DFT results

Formula; Symmetry; Case; Theory; Remark; Result
ScAlN2; Pm; Ga substitutional on Al (GaAl) (site 3 of 4), site fraction 1/8; r2SCAN; -; substitutional energy 1.95 eV
AuAg2; Fddd; Cu substituting for Ag (next to 8 Ag and 4 Au), 1 in 16; PBEsol; -; mean density of states in a window of roughly ±0.4 eV centred on EF 0.289 states/eV per atom
Zr2Ni2In (110) surface; Cmmm; 3.8 Å thin film; r2SCAN+rVV10; -; surface energy per unit area 2.20 J/m²
CrAs2; Pnn2; neutral O interstitial (O(i)), 36 atoms/cell; SCAN+rVV10; doubtful; "net μ_spin per cell 0.133 μB; highest spin moment of any atom 2.687 μB"
SrTl (110) surface; Pm-3m; 11.4 Å thin film; PET-OMat-S (machine-learned potential); -; surface energy per unit area 0.34 J/m²
GeSiN2O (010) surface; Cc; 11.3 Å thin film; HSE06; -; "mean nearest-neighbour distance 1.677 Å; slab thickness d between the centres of the outermost atoms 9.983 Å; closest atom–atom distance 1.603 Å"
PdNi7 (11-20) surface; R-3m; 3.8 Å thin film; r2SCAN; -; "mean density of states in a window of roughly ±0.2 eV centred on EF 1.076 states/eV per atom; spin polarization around the Fermi energy -67.15 %; highest spin moment of any atom 0.976 μB"
Ge14Sb2Se19; P1; middle pair; HSE06; -; mean density of states in a window of roughly ±0.4 eV centred on EF 0.323 states/eV per atom
La2PtAs2; P63/mmc; P substitutional on As (PAs) (6-fold site), site fraction 1/12; PET-OMAD-S (machine-learned potential); -; substitutional energy -0.09 eV
AgInGeO4; I-4; (100) surface, 13.5 Å film; r2SCAN; -; calculated band gap 1.10 eV
pyrochlore Lu2Ir2O7; -; neutral Lu on the Ir site (LuIr), 44 atoms/cell; r2SCAN+rVV10; -; mean density of states in a window of roughly ±0.4 eV centred on EF 0.414 states/eV per atom
Ca2SnO4; Pbam; W substitutional on Sn (WSn), site fraction 1/4; r2SCAN; doubtful; "cell length b 9.643 Å; cell parameter along the c axis 3.298 Å; avg. dopant–NN distance (6 neighbors) 2.051 Å"
Hf4ZnN2S; P-6m2; Se substituting for N, 1 in 8; r2SCAN; -; mean density of states in a window of roughly ±0.4 eV centred on EF 0.333 states/eV per atom
Sr2Ca2SbBiO; I4mm; (100) surface, 4.8 Å film; LDA; -; valence band maximum below the vacuum level 2.84 eV
Zr2VS4Te2; Cm; sheet, 1 layer; r2SCAN+D3(BJ); doubtful; work function φ 5.70 eV
cubic perovskite CsVF3; -; neutral vacant Cs site (Va(Cs)), 40 atoms/cell; r2SCAN+D3(BJ); doubtful; "net μ_spin per cell 0.000 μB; highest spin moment of any atom 2.361 μB"
CaCd3O4; P4/mmm; neutral vacant Ca site (VCa), 32 atoms/cell; PBEsol; -; mean density of states in a window of roughly ±0.4 eV centred on EF 0.554 states/eV per atom
Mg2Hg3S4Se; I-4m2; -; PBEsol; -; electron effective mass 0.08 mₑ
Nb2Au12ZnNi; I4/mmm; -; PET-OMat-S (machine-learned potential); -; V/N 17.4 Å3/atom
Ga6Te4SeS; Cm; ultrathin sheet, 1L nanosheet; r2SCAN+D3(BJ); -; hole effective mass (harmonic mean over directions) 0.527 mₑ
ScHCl; R-3m; neutral vacant Cl site (VCl), 24-atom supercell, elemental reference states; optB88-vdW; doubtful: it includes the strain energy of another functional's geometry; E_f 4.53 eV
BaBe2ZnB2O6F2; P-3; N substitutional on O (NO), 16.7% N doping; r2SCAN; -; "net μ_spin per cell 1 μB; highest spin moment of any atom 0.503 μB"
Bi2Sb2STe5; Cm; -; rev-vdW-DF2; -; V/N 32.4 Å3/atom
Hg3S2Se (010) surface; Cc; 6.3 Å thin film; r2SCAN+D3(BJ)-ATM; -; valence band maximum below the vacuum level 5.65 eV
VW; P4/nmm; (101) surface, 8.2 Å film; PET-OMAD-S (machine-learned potential); -; surface energy per unit area 3.28 J/m²
AgZn2AlS4; I-42m; -; QSGW; -; calculated band gap 3.94 eV
MgCd2Hg4Te7; P1; In substitutional on Cd (InCd) (site 2 of 2), site fraction 1/4; PET-OMat-S (machine-learned potential); -; substitutional energy 0.25 eV
FeAlGe; I4mm; neutral Al-on-Fe antisite, 27-atom cell, from the pure elements; MACE-MPA-0 (machine-learned potential); -; E_f 2.20 eV
TiMo5IrAg; Pmm2; Au substitutional on Ag (AuAg), site fraction 1/4; r2SCAN; -; substitutional energy -1.04 eV
FePt4 (110) surface; I4/m; 8.7 Å thin film; r2SCAN; -; work function φ 5.19 eV
CaRuRhC2 (100) surface; I-4m2; 11.1 Å thin film; HSE06; -; calculated band gap 0.00 eV
Ca2TeF2; Fmmm; -; r2SCAN; -; compression modulus 60 GPa